Calculated properties

RPBE ΔSCF on r2SCAN+rVV10 geometries gives a surface Ti atom (bonded to H and 8 Si, and to C and Ga of the adsorbate; 0.1 Å above the adsorbate-free surface's top heavy atom) beside intact adsorbed GaMe3 on bare C54-TiSi2(001) (coverage 0.64 per nm²) (remark: its lab check passed, but had no case like this; the thin slab distorts; the surface is metastable, as it has a lower form; at best metastable, as a reacted form is lower) a Ti 2p3/2 relative binding energy (substrate line set to zero) of 0.62 eV.

PBEsol + Boltzmann transport with a constant mean free path predicts that Rb2SbBr6 (Fm-3m) (DFT-r2SCAN optimised crystal structure) (remark: the same calculation in r2SCAN missed its lab check; without dispersion, so weakly bound layers or chains may lie too far apart) has an ordinary low-field Hall coefficient R_H at 295 K (negative for electrons) of -5.55 ×10⁻¹⁰ m³/C.

r2SCAN+rVV10 gives atomic Cl adsorbed on bare θ-TaN(0001), ending in Ta (θ = 1.12 nm⁻²) (remark: this method missed its lab check; the surface is metastable, as it has a lower form) a ΔE_ads (negative means binding) of -5.33 eV and an adsorption energy using one-half the total energy of free Cl2 as the zero of -4.02 eV.

r2SCAN molecular dynamics gives one impact of a neutral 8 eV He atom on bare W(100) surface (incident at 90° to the surface plane, undeflected path 1.87 Å from one W and 1.94 Å from a second, both in the topmost layer, target temperature 0 K, depth increasing inward from the highest host atom) (remark: one trajectory, not a mean) a projectile–nearest-atom separation at 0.7 fs of 3.51 Å, a projectile–nearest-atom separation at 4 fs of 2.98 Å, a projectile–nearest-atom separation at 7.4 fs of 2.51 Å, a projectile–nearest-atom separation at 11 fs of 2.14 Å, a projectile–nearest-atom separation at 15.1 fs of 1.92 Å and a projectile–nearest-atom separation at 21.1 fs of 1.36 Å.

HSE06 on r2SCAN geometries gives an O atom (bonded to 3 Ga at 1.80 to 1.95 Å) in amorphous In-Ga-O with In:Ga = 1:5 (quenched structure 2, no defects) (remark: such values missed their lab check; a learned potential made the glass) a ¹⁷O quadrupole coupling constant (C_Q) of 4.99 MHz.

r2SCAN+rVV10 predicts that MeOH adsorbed on bare rutile TiO2(110) (coverage 0.87 per nm², intact) (remark: depends on the slab's thickness) has a ΔE_ads (negative means binding) of -1.38 eV.

PBEsol ΔSCF on r2SCAN+rVV10 geometries gives an N atom (in C6H14NSi; bonded to 2 C and Si) of reacted SiH3(NiPr2) (split into C6H14NSi (on Ir) and 3 × H (on Ir)) on pristine Ir(111) (θ = 0.98 nm⁻²) (remark: not checked against measurements; other products may be lower) a N 1s binding energy plus the adsorbate-free surface's work function, minus the 1s binding energy of N bonded to 2 C and Si in gaseous SiH3(NiPr2) of 0.00 eV.

transition-state theory on HSE06-D3(BJ)//r2SCAN+rVV10 predicts that the reaction O-H* + Hf(MeCp)2Me2 → O-Hf(MeCp)2Me* + CH4 (Hf(MeCp)2Me2 = dimethylbis(methylcyclopentadienyl)hafnium) at a full inhibitor layer of butanethiol (bound by BuSH + OH* → C4H9S* + H2O; 3.3 per nm²), less one molecule per cell, on OH-terminated amorphous HfO2 (6.7 OH nm⁻²) (1.19 nm² surface unit cell, gas-phase pressure of 10 Pa) (remark: not checked against measurements; one patch of a glass that a learned potential made; with estimated vibrations) has a log10 of the net turnover frequency in s⁻¹ at 150 °C, neglecting competing reactions of 3.1, a log10 of the net turnover frequency in s⁻¹ at 250 °C, neglecting competing reactions of 2.0 and a log10 of the net turnover frequency in s⁻¹ at 350 °C, neglecting competing reactions of 1.3.